Computed values

(0001) face of beta-Si₃N₄ carrying 6.0 NH₂ sites and 6.0 NH sites per nm², band of the bend of NH bonded to Hf and Si (mixed with the symmetric N-C stretch of CH3 bonded to N; one mode per cell) at the reacting site after the step N-H* + Hf(NMe2)4 → N-Hf(NMe2)3* + HNMe2, computational cell 1.5 nm² in area
functional: r2SCAN+rVV10
remark: such values missed their lab check in r2SCAN+rVV10; the product may have lower forms
harmonic wavenumber: 974 1/cm

dehydrated amorphous SiO₂ surface exposing strained silicon atoms and bearing 1.4 free OH groups per square nanometer, O atom (in OH; bonded to H, and to Si of the surface; accepting an H bond from O, donating an H bond to O) of reacted H2O (split into OH (on Si) and H (on O)), adsorbed at a surface density of 0.69 × 10¹⁴ per cm²
functional: r2SCAN ΔSCF on r2SCAN+rVV10 geometries
remark: its lab check passed, but had no case like this; one small patch, and a learned potential made the glass; the surface is metastable, as it has a lower form; other products may be lower
O 1s XPS binding energy referred to the vacuum level of the surface before adsorption and calibrated to a single measured peak: 538.86 eV
binding energy offset of the oxygen 1s photoemission peak from the substrate's own peak: 0.70 eV
O 1s initial-state shift vs. the substrate line: 0.10 eV
final-state term of ΔEB(O 1s) relative to the substrate peak: 0.60 eV

5-layer stack of WSe2 in AbA BcB CaC BcB CaC stacking, stacking notation starts at the bottom, capitals mark anions
functional: r2SCAN+rVV10
remark: not checked against measurements
Γ-point valence band edge referenced to the upper vacuum level: -5.091 eV
share of the VBM partial charge density in layer 1 from the bottom: 3 %
share of the VBM partial charge density in layer 2 from the bottom: 22 %
share of the VBM partial charge density in layer 3 from the bottom: 42 %
share of the VBM partial charge density in layer 4 from the bottom: 27 %
share of the VBM partial charge density in layer 5 from the bottom: 6 %

monoclinic gallium oxide, F–C complex (F(O)–C(O)), charge -1, on the O site with 4 Ga at 1.87 to 2.07 Å and the O site with 3 Ga at 1.84 to 1.94 Å, atom: C with 4 Ga at 1.89 to 1.94 Å, part of the defect
functional: HSE06 ΔSCF on r2SCAN geometries
remark: such values missed their lab check
C 1s core-level binding energy shift relative to interstitial C in charge state +4: -11.81 eV

substitutional Ru at the Ir site 2.3 Å below the Al/Ir-terminated IrAl(110) surface
functional: rev-vdW-DF2
remark: this method missed its lab check on pure metals
Ru_Ir defect formation energy with chemical potentials from solid Ru and solid Ir: 0.37 eV
segregation energy E_seg with respect to the same type of site at a depth of 4.4 Å (negative if this site is favoured): 0.21 eV

ZrB2 in P6/mmm, W migration by the interstitial mechanism
functional: RPBE on r2SCAN geometries
remark: not checked against measurements
true interstitial energy above the ground-state configuration on a host lattice site: 0.31 eV

D019 Mg₀.₇₅Cd₀.₂₅
functional: r2SCAN
a: 6.272 angstrom
c lattice constant: 5.024 angstrom
expt.: a = 6.306, c = 5.08 Å (DO19)

CHCHO(ads) → HCO(ads) + CH(ads) on Ni(111)
functional: RPBE//rev-vdW-DF2
remark: not checked against measurements
ΔrE for separately adsorbed species: 0.18 eV

ruthenium aluminide in Pm3̄m, no. 221, Mg on the Ru site (Mg(Ru))
functional: RPBE
remark: not checked against measurements
formation energy above that of the most favorable Mg site, at the Ru-rich extreme where the formation energy of a native defect falls to zero: 0.95 eV
formation energy above that of the most favorable Mg site, at the Al-rich extreme where the formation energy of a native defect falls to zero: 0.00 eV
formation energy relative to the most stable Mg site, at the midpoint of the chemical potential range: 0.00 eV

reaction Ru(cymene)* + O* → Ru(cyclo[C(C(CH3)2)CHCHC(CH3)CHCH])* + OH* on Ru(10-11), cymene: p-cymene
functional: rev-vdW-DF2
remark: the barrier may be too low, as DFT didn't follow the whole path
C-H bond length in the transition state (breaking bond): 1.55 angstrom
forming H-O bond distance at the TS: 1.08 angstrom
rigid-slab imaginary frequency at the first-order saddle point, given as a positive number: 364 1/cm
net QTAIM charge on the adsorbate in the transition state: -0.38 e
zero-point energy contribution to the forward activation barrier: -0.12 eV

4H-SiC in P63mc, interstitial Ta, net spin 1 μB at charge +4 and 0 μB at charge +3
functional: r2SCAN
remark: the same atoms are lower as another defect; an unsure charge correction; one charge would lose its carrier to a band; such values missed their lab check
relaxation energy in charge state +4, from the equilibrium geometry of charge state +3: 0.39 eV
Huang-Rhys parameter for charge state +4, from the relaxed geometry of charge state +3: 15
effective vibrational quantum ħΩ at charge +4 along the generalized coordinate Q between charge states +4 and +3: 21 meV
relaxation energy in charge state +3, from the equilibrium geometry of charge state +4: 0.46 eV
Huang-Rhys parameter for charge state +3, from the relaxed geometry of charge state +4: 16
effective vibrational quantum ħΩ at charge +3 along the generalized coordinate Q between charge states +4 and +3: 24 meV

Si₅₂N₅₆H₁₆ model of Si-rich a-SiN:H with 13% hydrogen content, reaction Si-H + H2O → Si-OH + H2 of one molecule with one Si-H bond, at one 1.49 Å bond picked as typical, with the attacked Si bonded to 1 H, 1 N and 2 Si, and the leaving H to 1 Si
functional: transition-state theory on r2SCAN+rVV10
remark: not checked against measurements; the glass is a bond-switching model; may be several orders of magnitude too high; no tunnelling or back reaction
log10(k/s⁻¹) at 25 °C, with the molecule already next to the bond: -24.8
decadic logarithm of the rate in s⁻¹, normalised per bond, with the dissolved molecules in equilibrium with 1 bar of gas at 25 °C: -24.8